Computed values

At the rev-vdW-DF2 level, the band of the Si-O stretch of OH bonded to Hf and Si (one mode per cell) at the reacting site after the step O-H* + HfCl4 → O-HfCl3* + HCl on (2×1)-reconstructed Si(100) surface with each dimer capped by one OH and one H and all OH on the same side of the row (simulation cell of 1.2 nm²) (remark: not checked against measurements; the product may have lower forms) shows a per-cell infrared absorption intensity for light polarized normal to the surface of 36 km/mol.
According to RPBE//rev-vdW-DF2, the decomposition step of surface-bound cyclic CH2CH2CH2CH2CH to cyclic CH2CH2CH2CHCH plus adsorbed H on Ru(10-15) (remark: not checked against measurements) has a ΔE_r (each adsorbed species calculated separately) of -0.47 eV.
According to ωB97M-V//ωB97X-D3(BJ), the gas-phase dissociative ionization e⁻ + ZnCpEt → ZnCp⁺ + C2H5 + 2 e⁻ (remark: not checked against measurements) has a thermodynamic threshold (T = 0 K) of 10.29 eV.
At the HSE06 ΔSCF on r2SCAN+rVV10 geometries level, a C atom (bonded to 2 H and 2 C; the lower in binding energy of 2 such) of gaseous butanethiol (BuSH) (single molecule in vacuum) shows a C 1s BE (vs. E_vac, one-point calibration to experiment) of 290.67 eV and a C 1s core-level shift with respect to C bound to 4 H atoms in gaseous CH4 of -0.17 eV.